Simulation summary

With DFT (PBEsol), we obtain for a (100)-oriented surface of SrFeRhAs2 (I-4m2) (4.0-Å-thick slab) (remark: doubtful) a DOS near EF (about ±0.2 eV) of 0.791 states/eV per atom and a spin polarization near EF of -27.59 %.
Calculations on a (010)-oriented surface of Ag5Al (Cmmm) (12.1-Å-thick slab) with r2SCAN+D4 (remark: doubtful) yield a DOS near EF (about ±0.2 eV) of 0.274 states/eV per atom.
With DFT (PBEsol), we obtain for a (100) film of ZrAgAl (approximately 11 Å thick, with Pd on the outermost Ag sites) a DOS near EF (about ±0.2 eV) of 0.748 states/eV per atom.
Calculations on a (111)-oriented surface of YGa3 (Pm-3m) (9.7-Å-thick slab) with DFT-LDA yield a DOS near EF (about ±0.2 eV) of 0.427 states/eV per atom.
Calculations on a (11-20)-oriented surface of Y2BiTe (R-3m) (4.4-Å-thick slab) with SG4 (remark: doubtful) yield a DOS near EF (about ±0.2 eV) of 0.741 states/eV per atom.
Calculations on the (010) surface of Rh5Cu (C2/m) (3.8 Å film) with HSE06 hybrid DFT yield a DOS near EF (about ±0.2 eV) of 1.042 states/eV per atom.
With DFT (PBEsol), we obtain for the (100) surface of Sc5S2 (C2/c) (14.5 Å film) a DOS near EF (about ±0.2 eV) of 1.057 states/eV per atom.
With r2SCAN+rVV10, we obtain for a (10-10)-oriented surface of V2FePt6 (P-62m) (12.7-Å-thick slab) (remark: not the ground state) a DOS near EF (about ±0.2 eV) of 0.783 states/eV per atom, a spin polarization near EF of 13.15 % and a largest local spin magnetic moment μ_spin of 3.416 Bohr magnetons.
With DFT (PBEsol), we obtain for a (001)-oriented surface of Sc2SiSe (Cmcm) (7.4-Å-thick slab) (remark: doubtful: the average over energy may be far from the value at the Fermi level itself, and can even change the other way) a DOS near EF (about ±0.2 eV) of 0.690 states/eV per atom.
With r2SCAN+SOC, we obtain for a (110)-oriented surface of HfAuAg (P4/mmm) (7.5-Å-thick slab) a DOS near EF (about ±0.2 eV) of 0.547 states/eV per atom.
Calculations on a (100)-oriented surface of NiNbGe2 (P4/nmm) (11.0-Å-thick slab) with HSE12s yield a DOS near EF (about ±0.2 eV) of 0.244 states/eV per atom, a spin polarization near EF of 35.48 % and a largest local spin magnetic moment μ_spin of 1.040 Bohr magnetons.
With HSE06 hybrid DFT, we obtain for a (110)-oriented surface of Sr3Cu4Al2 (C2/m) (12.0-Å-thick slab) a DOS near EF (about ±0.2 eV) of 0.495 states/eV per atom.